Calculated properties

When F occupying the oxygen site in a-InGaZnO4 (site: O, original bonds: O–In 2.05 Å, O–In 2.06 Å, O–In 2.12 Å) is calculated with HSE06 (relaxed in HSE06) (remark: a learned potential made the glass; not checked against measurements; one site in one model), the reaction energy of filling the O vacancy (negative if favourable) (from ½F2, charge 0 when empty and +1 when filled, Fermi level at the conduction band minimum) is -3.96 eV and the reaction energy of filling the O vacancy (negative if favourable) (from ½F2, charge +2 when empty and +1 when filled, Fermi level at the conduction band minimum) is -3.88 eV.